Calculated properties

[DFT (r2SCAN)] Co3Ni2Ir(100) [Amm2, no. 38], slab: large: r2SCAN-calculated adsorption energy E_ads for H2O = -0.49 eV
[DFT (r2SCAN)] TaW [Cmmm, no. 65]: r2SCAN-calculated adsorption energy E_ads for H2O = -0.73 eV, r2SCAN-calculated adsorption energy E_ads for NH3 = -1.06 eV, E_ads(H2O) − E_ads(NH3) (r2SCAN) = 0.33 eV
[DFT (r2SCAN)] WMo7Re [C2/m], (001) surface, slab: large: r2SCAN-calculated adsorption energy E_ads for H2O = -0.60 eV, r2SCAN-calculated adsorption energy E_ads for NH3 = -1.08 eV, E_ads(H2O) − E_ads(NH3) (r2SCAN) = 0.48 eV
[DFT (r2SCAN)] MoC(001) [Immm, no. 71], slab: large: r2SCAN-calculated adsorption energy E_ads for H2O = -0.25 eV
[DFT (r2SCAN)] bcc Mo(100), slab: large: r2SCAN-calculated adsorption energy E_ads for H2O = -0.77 eV, r2SCAN-calculated adsorption energy E_ads for NH3 = -1.05 eV, E_ads(H2O) − E_ads(NH3) (r2SCAN) = 0.29 eV
[DFT (r2SCAN)] Co7Ni(0001) [P-6m2, no. 187], slab: large: r2SCAN-calculated adsorption energy E_ads for H2O = -0.44 eV, r2SCAN-calculated adsorption energy E_ads for NH3 = -0.84 eV, E_ads(H2O) − E_ads(NH3) (r2SCAN) = 0.40 eV
[DFT (r2SCAN)] MnCo3B4 [Pm], (001) surface, slab: large: r2SCAN-calculated adsorption energy E_ads for H2O = -0.73 eV
[DFT (r2SCAN)] Cu6PdO8(011) [Immm, no. 71], slab: large: r2SCAN-calculated adsorption energy E_ads for H2O = -1.29 eV, r2SCAN-calculated adsorption energy E_ads for NH3 = -1.52 eV, E_ads(H2O) − E_ads(NH3) (r2SCAN) = 0.24 eV
[DFT (r2SCAN)] ReMn7Co16Si8 [Fm-3m], (110) surface, slab: large: r2SCAN-calculated adsorption energy E_ads for H2O = -0.67 eV, r2SCAN-calculated adsorption energy E_ads for NH3 = -1.25 eV, E_ads(H2O) − E_ads(NH3) (r2SCAN) = 0.58 eV
[DFT (r2SCAN)] CoIr2Pd(0001) [R3m, no. 160], slab: large: r2SCAN-calculated adsorption energy E_ads for H2O = -0.53 eV
[DFT (r2SCAN)] WAs2(20-1) [C2/m, no. 12], slab: large: r2SCAN-calculated adsorption energy E_ads for H2O = -0.23 eV, r2SCAN-calculated adsorption energy E_ads for NH3 = -0.62 eV, E_ads(H2O) − E_ads(NH3) (r2SCAN) = 0.40 eV
[DFT (r2SCAN)] Ni3Pt7(0001) [R-3m, no. 166], slab: large: r2SCAN-calculated adsorption energy E_ads for H2O = -0.46 eV, r2SCAN-calculated adsorption energy E_ads for NH3 = -1.15 eV, E_ads(H2O) − E_ads(NH3) (r2SCAN) = 0.69 eV
[DFT (r2SCAN)] Ni2Si(210) [Pnma, no. 62], slab: large: r2SCAN-calculated adsorption energy E_ads for H2O = -0.46 eV, r2SCAN-calculated adsorption energy E_ads for NH3 = -0.92 eV, E_ads(H2O) − E_ads(NH3) (r2SCAN) = 0.46 eV
[DFT (r2SCAN)] IrCu3(010) [Pnma, no. 62], slab: large: r2SCAN-calculated adsorption energy E_ads for H2O = -0.46 eV
[DFT (r2SCAN)] Cu6PtO8(102) [P2/m, no. 10], slab: large: r2SCAN-calculated adsorption energy E_ads for H2O = -1.44 eV, r2SCAN-calculated adsorption energy E_ads for NH3 = -2.15 eV, E_ads(H2O) − E_ads(NH3) (r2SCAN) = 0.71 eV
[DFT (r2SCAN)] Cu31O16(01-12) [R-3m, no. 166], slab: large: r2SCAN-calculated adsorption energy E_ads for H2O = -0.90 eV, r2SCAN-calculated adsorption energy E_ads for NH3 = -1.37 eV, E_ads(H2O) − E_ads(NH3) (r2SCAN) = 0.47 eV
[DFT (r2SCAN)] Ni9Au2O13(001) [Cm, no. 8], slab: large: r2SCAN-calculated adsorption energy E_ads for H2O = -1.04 eV
[DFT (r2SCAN)] CaCu4Au3O12 [Im-3], (110) surface, slab: large: r2SCAN-calculated adsorption energy E_ads for H2O = -0.90 eV, r2SCAN-calculated adsorption energy E_ads for NH3 = -1.93 eV, E_ads(H2O) − E_ads(NH3) (r2SCAN) = 1.04 eV
[DFT (r2SCAN)] CaCu5(10-10) [P6/mmm, no. 191], slab: large: r2SCAN-calculated adsorption energy E_ads for H2O = -0.86 eV, r2SCAN-calculated adsorption energy E_ads for NH3 = -0.77 eV, E_ads(H2O) − E_ads(NH3) (r2SCAN) = -0.090 eV
[DFT (r2SCAN)] Mo6C5(0001) [P6_3/mmc, no. 194], slab: large: r2SCAN-calculated adsorption energy E_ads for H2O = -0.64 eV, r2SCAN-calculated adsorption energy E_ads for NH3 = -0.99 eV, E_ads(H2O) − E_ads(NH3) (r2SCAN) = 0.35 eV
[DFT (r2SCAN)] orthorhombic Mo2C(111), slab: large: r2SCAN-calculated adsorption energy E_ads for H2O = -1.14 eV, r2SCAN-calculated adsorption energy E_ads for NH3 = -1.42 eV, E_ads(H2O) − E_ads(NH3) (r2SCAN) = 0.28 eV
[DFT (r2SCAN)] Mg2Pt13Ag5(0001) [R3m, no. 160]: r2SCAN-calculated adsorption energy E_ads for H2O = -0.34 eV, r2SCAN-calculated adsorption energy E_ads for NH3 = -0.88 eV, E_ads(H2O) − E_ads(NH3) (r2SCAN) = 0.55 eV
[DFT (r2SCAN)] CuAuO2(01-12) [R-3m, no. 166], slab: large: r2SCAN-calculated adsorption energy E_ads for H2O = -0.64 eV, r2SCAN-calculated adsorption energy E_ads for NH3 = -0.95 eV, E_ads(H2O) − E_ads(NH3) (r2SCAN) = 0.31 eV
[DFT (r2SCAN)] Ir3O6(O2) [P2_1/c, no. 14], (100)-oriented surface, slab: large: r2SCAN-calculated adsorption energy E_ads for H2O = -0.24 eV
[DFT (r2SCAN)] Ni13Pt8Si2B6(111) [Fm-3m, no. 225], slab: large: r2SCAN-calculated adsorption energy E_ads for H2O = -0.49 eV, r2SCAN-calculated adsorption energy E_ads for NH3 = -0.95 eV, E_ads(H2O) − E_ads(NH3) (r2SCAN) = 0.45 eV
[DFT (r2SCAN)] Cu15Sb4BTe20 [P-4], (311) surface, slab: large: r2SCAN-calculated adsorption energy E_ads for H2O = -0.35 eV, r2SCAN-calculated adsorption energy E_ads for NH3 = -1.21 eV, E_ads(H2O) − E_ads(NH3) (r2SCAN) = 0.87 eV
[DFT (r2SCAN)] CoIr2(0001) [R-3m, no. 166], slab: large: r2SCAN-calculated adsorption energy E_ads for H2O = -0.46 eV
[DFT (r2SCAN)] IrPt(001) [P4/nmm, no. 129], slab: large: r2SCAN-calculated adsorption energy E_ads for H2O = -0.39 eV
[DFT (r2SCAN)] NiPt3(102) [P4/mmm, no. 123]: r2SCAN-calculated adsorption energy E_ads for H2O = -0.66 eV, r2SCAN-calculated adsorption energy E_ads for NH3 = -1.08 eV, E_ads(H2O) − E_ads(NH3) (r2SCAN) = 0.42 eV
[DFT (r2SCAN)] Ni3Rh3O8 [P4332], (100) surface, slab: large: r2SCAN-calculated adsorption energy E_ads for H2O = -1.26 eV, r2SCAN-calculated adsorption energy E_ads for NH3 = -1.58 eV, E_ads(H2O) − E_ads(NH3) (r2SCAN) = 0.33 eV
[DFT (r2SCAN)] Ir3O7(100) [C2/c, no. 15]: r2SCAN-calculated adsorption energy E_ads for H2O = -1.73 eV, r2SCAN-calculated adsorption energy E_ads for NH3 = -2.42 eV, E_ads(H2O) − E_ads(NH3) (r2SCAN) = 0.69 eV
[DFT (r2SCAN)] RhIr3Ge4(011) [Pm, no. 6], slab: large: r2SCAN-calculated adsorption energy E_ads for H2O = -0.39 eV, r2SCAN-calculated adsorption energy E_ads for NH3 = -0.74 eV, E_ads(H2O) − E_ads(NH3) (r2SCAN) = 0.35 eV